First-principles data

compound  symmetry  case  theory  remark  result
Ti2CuH2  I4/mmm  -  HSEsol  -  D(E) averaged from about 0.2 eV below to about 0.2 eV above EF 0.286 states/eV per atom
Fe2Al3(001) slab  I4/mmm  7.1 Å film  WC  -  D(E) averaged from about 0.2 eV below to about 0.2 eV above EF 0.809 states/eV per atom; maximum site-projected spin moment 0.000 Bohr magnetons
ZrPd2In  -  (110) surface slab, about 9 Å thick, with Sn for the outermost In  v2-sregTM  -  D(E) averaged from about 0.2 eV below to about 0.2 eV above EF 0.758 states/eV per atom
DyAu2In  Fm-3m  -  WC  -  D(E) averaged from about 0.2 eV below to about 0.2 eV above EF 4.426 states/eV per atom; Fermi velocity averaged over the Fermi surface 0.922 10⁵ m/s; DOS spin polarization near EF -90.09 %; maximum site-projected spin moment 4.736 Bohr magnetons
RhCu4Zn5  P4/mmm  -  HSEsol  -  D(E) averaged from about 0.2 eV below to about 0.2 eV above EF 0.223 states/eV per atom
Ag4CuIn  P4/mmm  -  LDA  -  D(E) averaged from about 0.2 eV below to about 0.2 eV above EF 0.288 states/eV per atom
Sc3RuPt2  -  (10-10) surface slab, about 12 Å thick ({211} on the underlying cubic axes), with Ir for the outermost Pt  rVV10  doubtful  D(E) averaged from about 0.2 eV below to about 0.2 eV above EF 0.629 states/eV per atom
Ru2Co5  -  (0001) surface slab, about 14 Å thick ({111} on the underlying cubic axes), with Ir for the outermost Ru  HSE06  -  D(E) averaged from about 0.2 eV below to about 0.2 eV above EF 0.282 states/eV per atom; DOS spin polarization near EF -8.75 %; maximum site-projected spin moment 2.201 Bohr magnetons
CaIrB(100) slab  C2/m  7.0 Å film  TASK  -  D(E) averaged from about 0.2 eV below to about 0.2 eV above EF 0.450 states/eV per atom
ZrCoNiZn  F-43m  (110) surface, 8.5 Å film  r2SCAN+rVV10  -  D(E) averaged from about 0.2 eV below to about 0.2 eV above EF 0.665 states/eV per atom
La4CSe3(110) slab  P2/c  10.7 Å film  BLYP  -  D(E) averaged from about 0.2 eV below to about 0.2 eV above EF 0.426 states/eV per atom
CaNiPN(100) slab  P4/nmm  9.0 Å film  HSEsol  -  D(E) averaged from about 0.2 eV below to about 0.2 eV above EF 0.315 states/eV per atom
Hf2TiTe6  C2/m  sheet, 2 layers  HSE06+D3(BJ)  -  D(E) averaged from about 0.2 eV below to about 0.2 eV above EF 0.188 states/eV per atom
Y2Pt2Bi(100) slab  P4/mbm  11.8 Å film  PBEsol  -  D(E) averaged from about 0.2 eV below to about 0.2 eV above EF 0.457 states/eV per atom
TiAg4  I4/m  -  OFR2  doubtful: the average over energy may be far from the value at the Fermi level itself, and can even change the other way  D(E) averaged from about 0.2 eV below to about 0.2 eV above EF 0.660 states/eV per atom
YHfSb  -  (100) film, about 8 Å thick (on the ordered crystal's own axes), with Sc for the outermost Y  r2SCAN  -  D(E) averaged from about 0.2 eV below to about 0.2 eV above EF 1.174 states/eV per atom
TiIrCuAl  F-43m  -  PBEsol  -  D(E) averaged from about 0.2 eV below to about 0.2 eV above EF 0.830 states/eV per atom; Fermi velocity averaged over the Fermi surface 2.727 10⁵ m/s; VRH shear modulus G 57.34 GPa; Hill-averaged Young's modulus 156.7 GPa; second-order elastic constant C11 223.5 GPa; second-order elastic constant C12 180.8 GPa
Au2GaSn2  Cmc21  (110) surface, 8.1 Å film  vdW-DF-cx  -  D(E) averaged from about 0.2 eV below to about 0.2 eV above EF 0.402 states/eV per atom
TaMo  C2/m  -  HISS  -  D(E) averaged from about 0.2 eV below to about 0.2 eV above EF 0.509 states/eV per atom
NbAu2(10-10) slab  P6/mmm  8.0 Å film  HSEsol+SOC  -  D(E) averaged from about 0.2 eV below to about 0.2 eV above EF 0.633 states/eV per atom
Mg2PtAg3O6  -  (010) surface slab, about 14 Å thick ({11-20} on the underlying hexagonal axes), with Ca for the outermost Mg  r2SCAN  -  D(E) averaged from about 0.2 eV below to about 0.2 eV above EF 0.548 states/eV per atom
Y3Ru2Au(110) slab  P4/mmm  7.2 Å film  HISS  -  D(E) averaged from about 0.2 eV below to about 0.2 eV above EF 0.723 states/eV per atom
MoPtPdNi  P4mm  -  PBEsol  -  D(E) averaged from about 0.2 eV below to about 0.2 eV above EF 0.845 states/eV per atom; Fermi velocity averaged over the Fermi surface 4.049 10⁵ m/s; VRH shear modulus G 97.75 GPa; Hill-averaged Young's modulus 259.4 GPa; second-order elastic constant C11 418.4 GPa; second-order elastic constant C12 127.2 GPa
Ta2RuFe3  P63/mmc  (10-10) surface, 8.2 Å film  HSE06  -  D(E) averaged from about 0.2 eV below to about 0.2 eV above EF 0.437 states/eV per atom; DOS spin polarization near EF 6.66 %; maximum site-projected spin moment 3.422 Bohr magnetons
BaMgAu2Zn  -  (100) surface slab, about 9 Å thick, with Pd for the outermost Au  HSE06  -  D(E) averaged from about 0.2 eV below to about 0.2 eV above EF 0.397 states/eV per atom
gallium antimonide (GaSb)  I-4m2  (100)-oriented surface, 5.5 Å film  HSEsol  doubtful  D(E) averaged from about 0.2 eV below to about 0.2 eV above EF 0.282 states/eV per atom
MgPtAgGa(110) slab  F-43m  8.9 Å film  HISS  -  D(E) averaged from about 0.2 eV below to about 0.2 eV above EF 0.306 states/eV per atom
Ca8PtIn2  C2/m  (001) surface, 20.2 Å film  HSE06  -  D(E) averaged from about 0.2 eV below to about 0.2 eV above EF 0.695 states/eV per atom
TaMnGe  P-62m  (10-10) surface, 11.1 Å film  PBEsol  -  D(E) averaged from about 0.2 eV below to about 0.2 eV above EF 0.746 states/eV per atom; DOS spin polarization near EF -5.41 %; maximum site-projected spin moment 2.656 Bohr magnetons
Ti2Ta5(100) slab  I4/mmm  4.9 Å film  HSE06  -  D(E) averaged from about 0.2 eV below to about 0.2 eV above EF 0.728 states/eV per atom
YCu4  I4/mmm  -  LDA  -  D(E) averaged from about 0.2 eV below to about 0.2 eV above EF 0.430 states/eV per atom
UCu2Ge2  I4/mmm  (100) surface, 6.0 Å film  PBEsol+SOC  -  D(E) averaged from about 0.2 eV below to about 0.2 eV above EF 1.548 states/eV per atom; maximum site-projected spin moment 2.306 Bohr magnetons; largest orbital moment magnitude on any atom 3.131 Bohr magnetons